DFT results

With r2SCAN meta-GGA, we obtain for MgCN2 (C2/m) an optical dielectric constant calculated with r2SCAN of 3.08.

With r2SCAN meta-GGA, we obtain for Rb2GeF6 (I-42m) an optical dielectric constant calculated with r2SCAN of 1.78.

With r2SCAN meta-GGA, we obtain for TeO3 (P-1) an optical dielectric constant calculated with r2SCAN of 3.84.

Calculations on Mg3As2 (Ia-3) with r2SCAN meta-GGA yield an optical dielectric constant calculated with r2SCAN of 7.07.

With r2SCAN meta-GGA, we obtain for AgPS4 (P-1) an optical dielectric constant calculated with r2SCAN of 7.55.

With r2SCAN meta-GGA, we obtain for the barium carbide BaC2 (I4/mcm) an optical dielectric constant calculated with r2SCAN of 4.13.

Calculations on LiErO2 (I41/amd) with r2SCAN meta-GGA yield an optical dielectric constant calculated with r2SCAN of 3.53.

With r2SCAN meta-GGA, we obtain for the magnesium hafnium selenide MgHfSe3 (R-3) an optical dielectric constant calculated with r2SCAN of 8.11.

Calculations on NbO2F (Imma) with r2SCAN meta-GGA yield an optical dielectric constant calculated with r2SCAN of 4.60.

Calculations on CdGaTe2I (Cm) with r2SCAN meta-GGA yield an optical dielectric constant calculated with r2SCAN of 6.91.

With r2SCAN meta-GGA, we obtain for the gallium aluminum oxide GaAlO3 (R3c) an optical dielectric constant calculated with r2SCAN of 3.52.

In experiments on Ga2O3 (C2/m), the electronic permittivity is 3.61. Calculations on the gallium oxide Ga2O3 (Im-3m) with r2SCAN meta-GGA yield an optical dielectric constant calculated with r2SCAN of 3.75.

When V2O5 (Pmmn) is measured, the electronic permittivity is 4. Calculations on the vanadium oxide V2O5 (Cm) with r2SCAN meta-GGA yield an optical dielectric constant calculated with r2SCAN of 4.84.

Calculations on the silver selenide Ag2Se (I4/m) with r2SCAN meta-GGA yield an optical dielectric constant calculated with r2SCAN of 6.42.

With r2SCAN meta-GGA, we obtain for Nb2WO5I6 (C2) an optical dielectric constant calculated with r2SCAN of 7.03.

Calculations on Rb3AsTeSeS2 (P21/c) with r2SCAN meta-GGA yield an optical dielectric constant calculated with r2SCAN of 3.47.